[our DFT code (r²SCAN)] Na-doped SnS (10^18.35 cm⁻³) grown at 380 °C with an anion share of 1 (remark: an upper limit): log10 of the compensating charge per cm³ = 12
[our DFT code (r²SCAN)] CuGaO2 (dopant: Mg, doping density: 10^20.7/cm³, growth: 570 °C at anion share 0.7 and Cu share 1) (remark: an upper limit): log10 of the compensating charge per cm³ = 12
[HSE06 defect energies in mass action] 4H-SiC grown at T = 1400 °C with anion share 1 and doped with Al to 10^18 cm^-3 (remark: an upper limit): log10 of the compensating charge per cm³ = 12
[VASP (PBEsol)] SiGe alloy (Ge content: 5%, B concentration: 10^18.1/cm³, growth: 650 °C in 10^−1 bar hydrogen, post-growth anneal: 300 °C) (remark: an upper limit): log10 of the compensating charge per cm³ = 12
[our DFT code (r²SCAN)] Nb-doped WS2 (10^20.3 cm⁻³) grown at 1100 °C with an anion share of 1 (remark: an upper limit): log10 of the compensating charge per cm³ = 12
[our DFT code (r²SCAN)] GaAs:Be (32% AlAs, [Be] = 10^17.4 cm⁻³, growth temperature 700 °C, anion share 0.5) (remark: an upper limit): log10 of the compensating charge per cm³ = 12
[VASP (PBEsol with hybrid band edges)] MoSe2:Nb (40% WSe2, [Nb] = 10^20.6 cm⁻³, growth temperature 1100 °C, anion share 0.65) (remark: an upper limit): log10 of the compensating charge per cm³ = 12
[VASP (PBEsol)] CuGaS2:Zn,Ag with 40% CuAlS2 ([Zn] = 10^16 cm⁻³, [Ag] = 10^20.5 cm⁻³, T_growth = 950 °C, anion share 1, Cu share 1): log10 of the compensating charge per cm³ = 17.66, supersaturation = -0.260 eV